DFT results

Within GGA-PBEsol, a rhenium atom occupying a palladium lattice site (Re_Pd) in L12 FePd3 in Pm-3m, no. 221 (substitution level 1/24) (remark: doubtful) is found to have a ΔE_sub of 1.0 eV.
Within rSCAN, F substituting for O (6-fold site) in La2O3 in C2/m (under -1% of biaxial strain in the (11-20) plane, 1 in 18) (remark: doubtful: it includes the strain energy of another functional's geometry) is found to have a ΔE_sub of 0.7 eV.
Within PET-MAD-S 1.6 (machine-learned potential), a silicon atom occupying an indium lattice site (Si_In) (site 5 of 5) in monoclinic In5AlAs6 in Pm, no. 6 (substitution level 1/10) is found to have a ΔE_sub of 0.9 eV.
A silver atom occupying a zinc lattice site (Ag_Zn) in monoclinic BaZnSn2 in C2/c, no. 15 (substitution level 1/8) was studied in r²SCAN, where its ΔE_sub equals 0.0 eV.
Within SCAN, a gold atom occupying an iron lattice site (Au_Fe) in cubic Fe2Al3Si in Fd-3m, no. 227 (substitution level 1/8) (remark: doubtful: it includes the strain energy of another functional's geometry) is found to have a ΔE_sub of 0.2 eV.
An indium atom occupying a silicon lattice site (In_Si) (site 4 of 9) in monoclinic Ge5Si9C2 in Pm, no. 6 (substitution level 1/18) was studied in GGA-PBEsol, where its ΔE_sub equals 1.2 eV.
Within DFT-LDA, a nickel atom occupying a copper lattice site (Ni_Cu) in tetragonal NpCu2Ge2 in I4/mmm, no. 139 (substitution level 1/10) (remark: doubtful: it includes the strain energy of another functional's geometry) is found to have a ΔE_sub of -0.5 eV.
Within PET-OMat-S (machine-learned potential), a chlorine atom occupying a boron lattice site (Cl_B) in cubic KB6 in Pm-3m, no. 221 (substitution level 1/24) is found to have a ΔE_sub of 1.0 eV.
A cobalt atom occupying a palladium lattice site (Co_Pd) in L12 TiPd3 (substitution level 1/24) was studied in r²SCAN+rVV10, where its ΔE_sub equals 0.9 eV.
An antimony atom occupying an arsenic lattice site (Sb_As) (next to 3 Hf and 3 Mn) in trigonal MnHfAs2 in P-3m1, no. 164 (substitution level 1/16) was studied in optPBE-vdW (remark: doubtful: it includes the strain energy of another functional's geometry), where its ΔE_sub equals 0.9 eV.
A cadmium atom occupying an aluminum lattice site (Cd_Al) (next to 3 Al, 2 Ni and 3 Pt) in trigonal PtNi3Cu2Al4 in P3m1, no. 156 (substitution level 1/16) was studied in r²SCAN, where its ΔE_sub equals 1.6 eV.
Within GGA-PBEsol, a bismuth atom occupying a silicon lattice site (Bi_Si) in hexagonal Hf5Si3 in P63/mcm, no. 193 (substitution level 1/12) is found to have a ΔE_sub of 2.2 eV.